According to r2SCAN ΔSCF on r2SCAN+rVV10 geometries, a Sc atom (bonded to 11 C, and to O of the surface) of intact adsorbed ScCp3 on α-cristobalite SiO2(101) with 4.9 single silanols per nm² (coverage 0.61 per nm²) (remark: its lab check passed, but had no case like this; partly dissociated, with a bond stretched by over 18%; its calibration, in a metal, may not carry over; less sure for a transition metal in a compound) has a Sc 2p3/2 core-electron binding energy (CEBE) from the adsorbate-free substrate's vacuum level on a scale anchored to one measured line of 405.04 eV.

At the r2SCAN ΔSCF on r2SCAN+rVV10 geometries level, a Sc atom (bonded to 15 C) of gaseous tris(cyclopentadienyl)scandium (ScCp3) (isolated molecule) (remark: its lab check passed, but lacked some of these elements; its calibration, in a metal, may not carry over; less sure for a transition metal in a compound) shows a Sc 2p3/2 ionization potential (IP, relative to vacuum, aligned to one experimental line) of 405.74 eV.